Crystal & Space group & Case & Functional & Remark & Result & experiment \\
\hline
hexagonal close-packed aluminum & - & (11$\bar{2}$0) slab, 7.1 Å slab & PBE & doubtful & density of states within about 0.2 eV of the Fermi level 0.509 states/eV per atom & - \\
Ga$_{5}$AlN$_{6}$ & P3m1, no. 156 & O-for-N substitution (O$_{N}$) (site 6 of 6), substituted fraction x = 1/18 & PBEsol & - & theoretical widest gap near the Fermi level 1.480 eV; theoretical gap between filled and empty levels 0.000 eV & - \\
Ca2AgZn & Amm2 & - & PET-MAD-S 1.6 (machine-learned potential) & - & formation energy -0.29 eV per atom & - \\
cubic perovskite barium zirconate & - & neutral vacancy on the Zr sublattice (V$_{Zr}$), simulation box of 40 atoms & HSE06 & - & largest spin moment on one atom 0.442 μB & - \\
titanium trisulfide & P2$_{1}$/m, no. 11 & neutral vacancy on the S sublattice (V$_{S}$) (site 3 of 3), 32-atom supercell at -1% (001) epitaxial strain & PBE+D3(BJ) & - & largest shift of a host atom 0.973 Å & - \\
SrCaBr$_{4}$ & R$\bar{3}$m, no. 166 & (11$\bar{2}$0) slab, 5.2 Å slab & PBE & - & electron affinity 2.30 eV & - \\
NaYBi & I4/mmm & - & PBE & - & lattice constant a 4.487 Å; lattice constant c 17.61 Å; density 6.011 g/cm³; mean distance to the nearest neighbour 3.159 Å; shortest distance between two atoms 3.152 Å & - \\
NaBeSb & P6$_{3}$/mmc, no. 194 & neutral Sb antisite on the Be site (Sb$_{Be}$), referenced to the elemental phases, 24 atoms per supercell, biaxial ε$_{∥}$ = -1.6% in (0001) & MACE-MPA-0 (machine-learned potential) & - & formation energy 1.34 eV & - \\
HfSn$_{3}$S$_{8}$ & R$\bar{3}$m, no. 166 & Cl-for-S substitution (Cl$_{S}$) (next to 1 Hf and 2 Sn), with 6.25% chlorine & PBE & - & lattice constant a 7.431 Å; lattice constant c 18.30 Å; mean distance from the doped site to its 3 nearest neighbours 2.803 Å; change in volume per atom 1.362 % & - \\
Y$_{2}$TaNbO$_{8}$ & C2, no. 5 & Hf-for-Y substitution (Hf$_{Y}$) (site 2 of 2), substituted fraction x = 1/4 & PET-OMat-S (machine-learned potential) & - & substitution energy 1.35 eV & - \\
TiIn & P4/mmm, no. 123 & (110) slab, 8.4 Å slab & PBE & - & density of states within about 0.2 eV of the Fermi level 1.229 states/eV per atom & - \\
cesium cobalt trichloride & P6$_{3}$/mmc, no. 194 & - & LDA & - & net magnetic moment 0.60 μB per atom & - \\
zinc blende aluminum arsenide & - & (110) slab, 6.1 Å slab & HSE06+D3(BJ) & - & electron affinity 4.90 eV & AlAs (F-43m): electron affinity 3.5 eV (300 K) \\
ScTaRu$_{2}$Si$_{2}$ & Pmn2$_{1}$, no. 31 & neutral Ta antisite on the Ru site (Ta$_{Ru}$) (site 1 of 2), simulation box of 24 atoms & PBE & - & density of states within about 0.4 eV of the Fermi level 0.586 states/eV per atom & - \\
zinc blende aluminum phosphide & - & Cd-for-Al substitution (Cd$_{Al}$), substituted fraction x = 1/16 & r2SCAN & doubtful: it includes the strain energy of another functional's geometry & substitution energy 2.31 eV & - \\
LaAsTe & Pnma, no. 62 & (010) slab, 4.1 Å slab & PBEsol+D3 & doubtful: it includes the strain energy of another functional's geometry & surface energy 1.00 J/m² & - \\
Ga$_{6}$N$_{3}$AsP$_{2}$ & P31m, no. 157 & Zn-for-Ga substitution (Zn$_{Ga}$) (next to 3 N), with 16.7% zinc & r2SCAN & doubtful & density of states within about 0.4 eV of the Fermi level 0.110 states/eV per atom & - \\
HfTiZr$_{2}$O$_{8}$ & C222, no. 21 & - & r2SCAN & - & energy of mixing from HfZrO4 and TiZrO4 in the I-4m2 structure 3.941 meV/atom & - \\
hcp zinc & - & - & PBEsol & doubtful & lattice constant c 4.783 Å & a = 2.66, c = 4.95 Å (hcp) \\
B1 zinc oxide & - & (001) slab, 10.7 Å slab & PBE0@PBE & - & ionization potential 6.91 eV & ZnO (P63mc): ionisation energy 7.7 eV (hole-blocking layer, quoted as HOMO level) \\
boron nitride & Cmc2$_{1}$, no. 36 & neutral vacancy on the B sublattice (V$_{B}$), 32-atom supercell at +1% (11$\bar{2}$0) epitaxial strain & PBEsol & - & net spin moment of the cell 2.981 μB; largest spin moment on one atom 0.424 μB & - \\
alumina & P3$_{1}$21, no. 152 & (0001) slab, 5.5 Å slab & HSE06@PBE & - & theoretical band gap 5.26 eV & bulk Al2O3 (phase not stated): band gap 8.7 eV (approximate value) \\
lithium iron arsenide & P4/nmm, no. 129 & (100) slab, 9.3 Å slab & PBE & doubtful & density of states within about 0.2 eV of the Fermi level 0.962 states/eV per atom & - \\
InGaNSb & P3m1, no. 156 & (11$\bar{2}$0) slab, 5.8 Å slab & PBE & - & surface energy 0.34 J/m² & - \\